Simulation summary

compound	functional	remark	forward barrier from the local minimum just before the transition state [eV]	reverse barrier from the local minimum just after the transition state [eV]
CNH₂* → NH₂* + C* on Ru(0001)	non-spin-polarized r2SCAN+rVV10//rev-vdW-DF2 in VASP	the same calculation in rev-vdW-DF2 missed its lab check; these minima needn't be the lowest	1.431	1.537